La₂Pd₄Zn₃Ga [P4̄m2, No. 115]; r2SCAN; density of states at the Fermi level: 0.54 per eV per atom
Pt₅GeSb [P4/mmm, No. 123]; r2SCAN (remark: metallic, and in good metals electrons carry most of the heat); ratio of bulk modulus to shear modulus: 8.26; speed of sound (longitudinal): 3.76 km/s; shear wave velocity: 1.21 km/s; vm: 1.38 km/s; Debye temperature: 161 K; minimum lattice thermal conductivity: 0.53 W/m·K
Mg₄Pd₂Zn₃ [P3̄m1, No. 164]; r2SCAN; occupation n_4d per Pd atom: 9.7; occupied Pd 4d band centre relative to EF: -3.29 eV; occupation n_3d per Zn atom: 10; occupied Zn 3d band centre relative to EF: -7.69 eV
Sm₅Ga₃ [P4/ncc, No. 130]; r2SCAN; CIELAB lightness: 76; a* (CIELAB colour): 7; CIELAB b*: 9; C*ab: 11
Hf₂FeNi₉ [P4/mmm, No. 123]; r2SCAN; product of resistivity and electron mean free path along the least favourable axis: 53.4 ×10⁻¹⁶ Ω m²; current spin polarisation P: 17 %
AuGeSe [Pca2₁, No. 29]; r2SCAN; occupation n_5d per Au atom: 9.4; occupied Au 5d band centre relative to EF: -5.22 eV; occupation n_4s per Ge atom: 1.7; occupied Ge 4s band centre relative to EF: -8.30 eV; occupation n_4p per Ge atom: 2.4; occupied Ge 4p band centre relative to EF: -4.00 eV
TaRuRh₂ [P4/mmm, No. 123]; r2SCAN; reflectivity at 450 nm: 62 %; reflectivity at 550 nm: 60 %; reflectivity at 633 nm: 57 %; reflectivity at 650 nm: 55 %
C₈H₈Br₂N₄O₂Re [C2/c, No. 15]; r²SCAN+rVV10; nearest-neighbour N–H distance: 1.02 angstrom; nearest-neighbour C–H distance: 1.08 angstrom; nearest-neighbour C–O distance: 1.16 angstrom; nearest-neighbour C–N distance: 1.33 angstrom; nearest-neighbour Re–C distance: 1.90 angstrom; nearest-neighbour Re–Br distance: 2.53 angstrom